1. tetragonal Ba₂CdS₂I₂ [I4/mmm]: r2SCAN+rVV10 electron effective mass for density of states calculations 0.36 mₑ, 300 K effective density of conduction-band states NC 5.4e+18 cm^-3, splitting between the lowest and second-lowest conduction bands 1.39 eV, effective mass (holes) 0.36 mₑ, m*_DOS,h 1.1 mₑ, VB effective density of states at 300 K 2.9e+19 cm^-3
2. tetragonal La₅InSn₂ [I4/mcm]: r2SCAN meta-GGA La 5d PDOS at EF (states/eV/La atom) 0.79, La 4f PDOS at EF (states/eV/La atom) 0.068, In 5s PDOS at EF (states/eV/In atom) 0.018, In 5p PDOS at EF (states/eV/In atom) 0.28, Sn 5s PDOS at EF (states/eV/Sn atom) 0.009, Sn 5p PDOS at EF (states/eV/Sn atom) 0.12